At the r2SCAN+rVV10 level, a Si atom (bonded to 2 H and 2 N, and to Si and 2 Ti of the surface) of intact adsorbed SiH2(NHtBu)2 on pristine (001) facet of C54-type TiSi2 (θ = 0.64 nm⁻²) (remark: the thin slab distorts; the surface is metastable, as it has a lower form; at best metastable, as a reacted form is lower) shows a d_max(Si–Ti) to the surface of 3.06 Å and a height above the topmost non-hydrogen atom of the adsorbate-free surface of 1.8 Å.